First-principles data

ordered Na$_{0.4}$Li$_{0.6}$F (space group I4/mmm) by PW91 (remark: doubtful: it includes the strain energy of another functional's geometry) → E$_{f}$ -2.85 eV per atom